Computed values

DFT-PBE gives a substitutional In impurity at the Si site (InSi) in FeB-type TiSi in No. 62 (1 in 16) a ΔE_sub of 2.33 eV.